First-principles data

[r2SCAN+rVV10] beryllium oxide (P4_2/mnm), -1.2% biaxial strain in the (001) plane: energy difference ΔE with respect to the unstrained lattice = 3.037 meV atom⁻¹, half-trace of the in-plane stress tensor (compression negative) = -5.243 GPa
[MACE-MPA-0 (machine-learned potential)] β-zirconium monosilicide (Cmcm), +2% biaxial strain in the (010) plane: energy difference ΔE with respect to the unstrained lattice = 14.77 meV atom⁻¹, half-trace of the in-plane stress tensor (compression negative) = 6.349 GPa
[PET-OMat-S (machine-learned potential)] zinc hexafluorostannate (R-3), -3% biaxial strain in the (0001) plane: energy difference ΔE with respect to the unstrained lattice = 2.235 meV atom⁻¹, half-trace of the in-plane stress tensor (compression negative) = -0.859 GPa
[PET-MAD-S 1.6 (machine-learned potential)] Cs3TlF4 (R3m), +1% biaxial strain in the (0001) plane: energy difference ΔE with respect to the unstrained lattice = 0.472 meV atom⁻¹, half-trace of the in-plane stress tensor (compression negative) = 0.286 GPa
[AM05] tetragonal WO3 (P4/ncc), +1.5% uniaxial strain along [110]: energy difference ΔE with respect to the unstrained lattice = 1.582 meV atom⁻¹, σ_uniaxial (tensile > 0) = 2.046 GPa
[r²SCAN] HgZn2SeTe2 (Imm2), -0.5% uniaxial strain along [010]: energy difference ΔE with respect to the unstrained lattice = 0.133 meV atom⁻¹, σ_uniaxial (tensile > 0) = -0.297 GPa
[MACE-MPA-0 (machine-learned potential)] Ba3In2O6 (I4/mmm), +2% biaxial strain in the (110) plane: energy difference ΔE with respect to the unstrained lattice = 7.408 meV atom⁻¹, half-trace of the in-plane stress tensor (compression negative) = 3.173 GPa
[r²SCAN] Co3HfIn3Zn3Zr2 (Imm2), +1.5% biaxial strain in the (001) plane, other dimensions held: energy difference ΔE with respect to the unstrained lattice = 6.264 meV atom⁻¹, half-trace of the in-plane stress tensor (compression negative) = 4.015 GPa
[PET-MAD-S 1.6+D3(BJ) (machine-learned potential)] 2H-SnS2 (P-3m1), -4.5% biaxial strain in the (0001) plane, other dimensions held: energy difference ΔE with respect to the unstrained lattice = 55.69 meV atom⁻¹, half-trace of the in-plane stress tensor (compression negative) = -9.502 GPa
[GGA-PBEsol] zinc-blende ZnS (F-43m), +0.5% biaxial strain in the (111) plane: energy difference ΔE with respect to the unstrained lattice = 0.200 meV atom⁻¹, half-trace of the in-plane stress tensor (compression negative) = 0.782 GPa
[PET-MAD-S 1.6 (machine-learned potential)] Co3Si (P63/mmc), -2.4% uniaxial strain along [0001]: energy difference ΔE with respect to the unstrained lattice = 7.359 meV atom⁻¹, σ_uniaxial (tensile > 0) = -9.647 GPa
[r²SCAN] magnesium orthosilicate (P-3m1), +2.4% uniaxial strain along [11-20]: energy difference ΔE with respect to the unstrained lattice = 2.503 meV atom⁻¹, σ_uniaxial (tensile > 0) = 3.121 GPa
[GGA-PBEsol] CGe2Si (Pmm2), -1.5% biaxial strain in the (001) plane (remark: doubtful: the k-mesh, or the interpolation on it, may be too coarse): energy difference ΔE with respect to the unstrained lattice = 4.148 meV atom⁻¹, half-trace of the in-plane stress tensor (compression negative) = -2.905 GPa
[PET-OMat-S (machine-learned potential)] Ba3Sr3P3ICl2 (Cm), -1.2% biaxial strain in the (001) plane: energy difference ΔE with respect to the unstrained lattice = 1.912 meV atom⁻¹, half-trace of the in-plane stress tensor (compression negative) = -0.713 GPa
[DFT-LDA] 2H-tungsten ditelluride, +2.4% biaxial strain in the (0001) plane, other dimensions held: energy difference ΔE with respect to the unstrained lattice = 15.86 meV atom⁻¹, half-trace of the in-plane stress tensor (compression negative) = 4.195 GPa
[GFN1-xTB (tight binding)] InAl2P2As (I-4m2), -4.5% biaxial strain in the (110) plane, other dimensions held: energy difference ΔE with respect to the unstrained lattice = 48.63 meV atom⁻¹, half-trace of the in-plane stress tensor (compression negative) = -8.416 GPa